Calculated properties

WRe₄Ta₂ [C2/m] by r2SCAN+SOC (remark: doubtful: it includes the strain energy of another functional's geometry) => energy of mixing from Ta2W5 and Ta2Re5 in the C2/m structure -38.82 meV/atom
W₃Re₂Ta₂ [Cm] by r2SCAN+SOC (remark: doubtful: it includes the strain energy of another functional's geometry) => energy of mixing from Ta2W5 and Ta2Re5 in the C2/m structure -63.11 meV/atom